{"compound": "amorphous InGaZnO4 of low density (5.53 g/cm³)", "system": "O atom (bonded to 1 In, 1 Ga and 1 Zn; 3.24 Å from the defect) at an O vacancy (charge 0; the missing O was bonded to 2 In and 2 Zn; nearest metals In at 1.6 Å, In at 1.9 Å, Zn at 2.4 Å, Zn at 3.1 Å and Ga at 3.6 Å)", "method": "r²SCAN", "remark": "such values missed their lab check; a learned potential made the glass; the sign means little, as η is near 1", "electric quadrupole coupling constant C_Q of the O-17 nucleus [MHz]": -3.84, "ηQ": 0.91}
{"compound": "amorphous In-Ga-Zn oxide (In:Ga:Zn = 3:1:2)", "system": "O atom (bonded to 2 In and 1 Zn; 2.81 Å from the defect) at interstitial H (charge +1; as a hydroxyl; nearest metals In at 2.4 Å, In at 2.6 Å, In at 2.8 Å, In at 2.9 Å and In at 3.4 Å)", "method": "HSE06 on r2SCAN geometries", "remark": "such values missed their lab check; a learned potential made the glass; the sign means little, as η is near 1", "electric quadrupole coupling constant C_Q of the O-17 nucleus [MHz]": 3.30}
{"compound": "amorphous In-Ga-Zn-O (In:Ga:Zn = 1:3:2)", "system": "O atom (bonded to 2 In and 1 Ga; to 2 In, 1 Ga and 1 Zn without the defect; 3.05 Å from the defect) at interstitial H (charge +1; as a hydroxyl; nearest metals Ga at 2.5 Å, Ga at 2.6 Å, In at 2.9 Å, In at 3.3 Å and Zn at 3.5 Å)", "method": "r²SCAN", "remark": "such values missed their lab check; a learned potential made the glass", "electric quadrupole coupling constant C_Q of the O-17 nucleus [MHz]": 5.06, "ηQ": 0.15}
{"compound": "a-In-Ga-O (cation ratio In:Ga = 1:1)", "system": "O atom (bonded to 2 In and 1 Ga at 1.86 to 2.11 Å), quenched, defect-free, sample ID 3", "method": "r2SCAN with semicore states", "remark": "such values missed their lab check; a learned potential made the glass", "electric quadrupole coupling constant C_Q of the O-17 nucleus [MHz]": 5.60}
{"compound": "a-In-Ga-O (cation ratio In:Ga = 2:1)", "system": "O atom (bonded to 3 In and 1 Ga at 1.92 to 2.25 Å), quenched, defect-free, sample ID 2", "method": "r²SCAN", "remark": "such values missed their lab check; a learned potential made the glass", "electric quadrupole coupling constant C_Q of the O-17 nucleus [MHz]": -3.03, "ηQ": 0.29}
{"compound": "amorphous In-Ga-Zn oxide (In:Ga:Zn = 5:1:6)", "system": "O atom (bonded to 2 In and 2 Zn; 3.77 Å from the defect) at interstitial H (charge -1; as a hydroxyl; nearest metals Zn at 2.3 Å, Zn at 2.3 Å, Zn at 2.5 Å, In at 2.6 Å and Ga at 2.7 Å)", "method": "r²SCAN", "remark": "such values missed their lab check; a learned potential made the glass; it may ionize in a larger cell; metals trap two of the electrons, and in HSE06 such forms are almost never as stable as charge +1; includes a lasting rearrangement of the glass; the sign means little, as η is near 1", "electric quadrupole coupling constant C_Q of the O-17 nucleus [MHz]": 0.92, "ηQ": 0.99}
{"compound": "a-In-Ga-O (cation ratio In:Ga = 3:1)", "system": "O atom (bonded to 4 In at 2.16 to 2.34 Å), quenched, defect-free, sample ID 4", "method": "r²SCAN", "remark": "such values missed their lab check; a learned potential made the glass; the sign means little, as η is near 1", "electric quadrupole coupling constant C_Q of the O-17 nucleus [MHz]": 1.58, "ηQ": 0.97}
{"compound": "amorphous In-Ga-Zn-O (In:Ga:Zn = 3:1:1)", "system": "O atom (bonded to 2 In, 1 Ga and 1 Zn; 3.06 Å from the defect) at an O vacancy (charge 0; the missing O was bonded to 2 In and 2 Zn; nearest metals In at 1.7 Å, Zn at 2.1 Å, In at 2.2 Å, Zn at 2.6 Å and Ga at 3.2 Å)", "method": "r²SCAN", "remark": "such values missed their lab check; a learned potential made the glass", "electric quadrupole coupling constant C_Q of the O-17 nucleus [MHz]": 1.69, "ηQ": 0.83}